{"formula": "the reaction CHCHCHCHCCHC* → CHCCHCHCCHC* + H* on Ru(10-11)", "xc": "r²SCAN+rVV10//rev-vdW-DF2", "remark": "the same calculation in rev-vdW-DF2 missed its lab check; close to its periodic image, so may depend on the cell's size", "Ea from the adsorbed reactant [eV]": 0.29}